Within r²SCAN, Ga on B's site at the perfect screw dislocation in BN (F-43m, no. 216) (b = 1/2⟨110⟩, ξ ∥ ⟨110⟩, lowest-energy core among those found, 10.2 Å of line per defect) (remark: this method missed its lab check in Si) is found to have a segregation energy to the dislocation with E_F at VBM + 1.66 eV, sign chosen so that positive means attraction of 1.06 eV and a segregation energy to the dislocation with E_F at VBM + 3.68 eV, sign chosen so that positive means attraction of 1.06 eV.
Within r²SCAN, the Pd_Zn defect in zincblende ZnS (F-43m, no. 216) (remark: the spin is unsure) is found to have a m_loc(Pd), q = -1, PAW-sphere projection of 0.60 Bohr magnetons.
Within transition-state theory on rev-vdW-DF2//r2SCAN+rVV10, the etch step (*N)2Si(OH)2 + H2O(g) → (*N)Si(OH)3 + *NH (H2O breaking the Si-N back bond; once the site has reacted with 1 H2O; the site also has a dative bond to *NH2) on (0001)-oriented β-Si3N4 covered by OH and NH species at respective areal densities of 6.0 and 6.0 per nm² (lateral cell size: 1.50 nm²) (remark: r2SCAN+rVV10 missed its lab check on barriers; a higher saddle may lie on the way; includes the relief of any strain from the step before; the surface is metastable, as it has a lower form) is found to have a log₁₀[r(1 Torr, 250 °C)/s⁻¹] for reaction from the gas phase (r per free site) of -3.4, a log₁₀[r(1 Torr, 600 °C)/s⁻¹] for reaction from the gas phase (r per free site) of -1.3, a log10 of the elementary-step rate constant in s⁻¹ from the adsorbed state at T = 25 °C of -7.4, a log10 of the elementary-step rate constant in s⁻¹ from the adsorbed state at T = 250 °C of 1.1 and a log10 of the elementary-step rate constant in s⁻¹ from the adsorbed state at T = 600 °C of 5.6.
The Cu_i defect in alpha-quartz GeO2 was studied in DD-RSH-CAM (remark: a lower state may be missing; less sure for a partly filled d or f shell; the host's gap may be too wide; this method missed its lab check), where its charge-state transition level (+/0) under the CBM equals 0.28 eV.
An H atom (of a hydroxyl; nearest O at 0.983 and 1.99 Å; its O has Zn at 1.99 Å (which has 4 O), In at 2.30 Å (6 O), In at 2.46 Å (6 O)) at interstitial H (charge +1; as a hydroxyl; nearest metals Zn at 2.4 Å, Zn at 2.6 Å, In at 2.7 Å, In at 2.9 Å and In at 2.9 Å) in amorphous In-Zn-O with In:Zn = 2:1 was studied in r²SCAN (remark: such values missed their lab check, which had only other elements; a learned potential made the glass), where its ²H quadrupole coupling constant C_Q equals 0.242 MHz and its asymmetry η_Q of the quadrupole coupling tensor equals 0.04.
Within r2SCAN on r2SCAN+rVV10 geometries, an In atom (in C6H18ClInSbSi2; bonded to Cl and Sb, and to 2 O of the surface) of the adsorbed product of the step O-InCl2* + Sb(SiMe3)3 → O-InCl(Sb(SiMe3)2)* + SiMe3Cl (earlier: InCl3 monomer binds at O-H and loses Cl as HCl) on (101) surface of α-cristobalite SiO2 with a single-silanol density of 4.9 nm⁻² (θ = 0.61 nm⁻²) (remark: the product may have lower forms) is found to have an initial-state Bader charge of In (no core hole) of 1.30 e.
Within LAK with a full core hole on r2SCAN geometries, an O atom (neighbours Ga at 1.82 Å (which has 5 O), Zn at 1.91 Å (4 O), In at 2.10 Å (6 O)) in amorphous In-Ga-Zn oxide (In:Ga:Zn = 1:1:4) (defect-free, quenched sample 6, 1 eV broadening, energy scale calibrated to ZnO's measured peak) (remark: not checked against measurements; a learned potential made the glass) is found to have a σ_peak (O K-edge absorption, 1st of 3 peaks) of 0.99 Mb, an O K-edge absorption cross section at the 2nd of 3 peaks of 0.71 Mb and a σ_peak (O K-edge XAS, peak 3 of 3) of 0.43 Mb.
An O atom (neighbours Ga at 1.85 Å (which has 4 O), Ga at 1.86 Å (4 O), Zn at 2.00 Å (4 O); 3.36 Å from the defect) at an O vacancy (charge +2; the missing O was bonded to 2 Ga and 1 Zn; nearest metals Zn at 2.1 Å, Ga at 2.3 Å, Ga at 2.9 Å, Ga at 3.0 Å and Zn at 3.7 Å) in non-crystalline In–Ga–Zn oxide with [In]:[Ga]:[Zn] = 1:2:1 was studied in r2SCAN with half a core hole (remark: such values missed their lab check; a learned potential made the glass), where its chemical shift of the O K absorption edge onset vs. the same atom with the defect absent equals -0.17 eV and its O K-edge absorption centroid shift relative to the same atom without the defect equals 0.40 eV.